Computed values

## ScGaN2 [Pmn21]
PET-OMAD-S (machine-learned potential) results
energy of formation: -1.13 eV per atom

## CrAu$_{5}$ [Cmmm, orthorhombic], -0.75% isotropic strain within the (001) plane
r²SCAN-L results
net moment: 0.00 μB per atom